ScPtAl in P63/mmc, (0001) surface | r²SCAN | work function 2.83 eV
rhombohedral AlZr6O(0001) surface in R-3 | r²SCAN | work function 4.14 eV
Fe3GaSi2 in P4/mmm, (110) surface, no spin | r²SCAN | work function 4.84 eV
tetragonal Ac2CaGe2(201) surface in P4/mbm | r2SCAN+rVV10 | work function 3.13 eV
cubic Ni2MgSb(110) surface in Fm-3m, no spin | r2SCAN+rVV10 | work function 4.16 eV
LiY6Ni2 in Immm, (101) surface, no spin | PBEsol | work function 3.25 eV
tetragonal NbTi4Ge3(101) surface in I4/mcm | r²SCAN | work function 3.83 eV
tetragonal BeFe2(321) surface in I4/mcm | r²SCAN | work function 4.26 eV
orthorhombic Tl3Ca7O2(010) surface in Cmmm | r2SCAN+rVV10 | work function 3.20 eV
orthorhombic In3Pd5(100) surface in Pbam | r²SCAN | work function 4.35 eV
orthorhombic Hf2O(110) surface in Pnnm | r²SCAN | work function 3.50 eV
rhombohedral In3ZnNa2(11-23) surface in R-3m | r²SCAN | work function 3.52 eV
L21 SnFeRu2(331) surface | r²SCAN | work function 4.36 eV
Mg6Ir in Cmcm, (110) surface | r²SCAN | work function 3.54 eV
Sc3AsTe in P21/m, (100) surface | r2SCAN+rVV10 | work function 2.79 eV
orthorhombic Y3GeSe2(103) surface in Immm | r²SCAN | work function 2.96 eV